Simulation summary

When the V_Al–Hᵢ center in CuAl₂ (space group I4/mcm) is calculated with RPBE (remark: not checked against measurements), the formation energy relative to that of H's most stable site (extreme Cu-rich limit, where a native defect costs no energy) is 0.78 eV, the formation energy relative to that of H's most stable site (extreme Al-rich limit, where a native defect costs no energy) is 1.15 eV and the formation energy relative to that of H's most stable site (chemical potentials midway between their two extremes) is 0.97 eV.